According to DFT-r2SCAN, a (111)-oriented CoFe₂B₂ surface in Cmmm, no. 65 (slab: large) has a DFT-r2SCAN adsorption energy of atomic fluorine of -0.665 eV.
According to DFT-r2SCAN, Zr₂HfO in Pnna, no. 52 has a DFT-r2SCAN adsorption energy of atomic fluorine of -3.251 eV.